Calculated properties

compound; case; method; remark; median energy of its other sites above the most stable [eV]
an extra N atom in amorphous Ru70Ta30; mean over cells; r2SCAN on a learned potential's geometries; "a learned potential made the glass; too high, as those sites weren't relaxed in DFT"; 1.46
additional O atom in a-Ti₄₂C₁₇N₄₁; averaged over cells; r2SCAN on a learned potential's geometries; "a learned potential made the glass; too high, as those sites weren't relaxed in DFT"; 3.83